Calculated properties

At the PBEsol level, the sodium lithium oxide NaLiO [P63/mmc, hexagonal] (remark: doubtful: it includes the strain energy of another functional's geometry) shows an energy relative to the F-43m structure of -56.12 meV/atom.
At the PBE level, ZrGeHf2O8 [P3] (at 8 GPa) shows a volume of 19.6 Å³/atom.
According to rev-vdW-DF2, PbSiSb2 [R3m, rhombohedral] (at 2 GPa) has a change in volume of -16.93 %.
At the MACE-MPA-0 (machine-learned potential) level, the Sr-Li-Sn compound SrLiSn [P63/mmc, hexagonal] shows a volume of 29.0 Å³/atom.
At the HSE06 level, a 2D sheet of Ga3SbTe6 shows a theoretical smallest direct gap of 0.887 eV.
At the PBE level, anatase-type zirconium dioxide shows an energy of formation of -3.38 eV/atom. When ZrO2 (baddeleyite, P21/c) is measured, the formation enthalpy is -258.2 kcal/mol, or -3.732 eV/atom.
According to SevenNet-l3i5 (machine-learned potential), the calcium bismuth tin oxide CaBi2SnO6 [R-3, rhombohedral] (remark: without LO-TO splitting) has a top optical phonon of 586 cm-1.
According to PBEsol, the Mn-Fe-Ga compound MnFe2Ga [I4/mmm, tetragonal] (+2.25% biaxial strain in the (001) plane) has a strain normal to the (001) plane of -2.091 %.
At the r2SCAN level, WMo2VS8 [Imm2] (-3.6% biaxial strain in the (010) plane) shows a density of states within about 0.4 eV of the Fermi level of 0.235 states/eV per atom.
At the PBEsol level, CdZn2PAs [P4mm] (on the lattice of PbZn2PAs) shows a density of states within about 0.2 eV of the Fermi level of 0.266 states/eV per atom.
At the PET-OMAD-S (machine-learned potential) level, a 2D sheet of SnSSe (on the lattice of WSSe) (remark: without LO-TO splitting) shows a top optical phonon of 345 cm-1.
At the BLYP level, Ti2CO2 [I-4m2, tetragonal] shows a volume of 14.4 Å³/atom.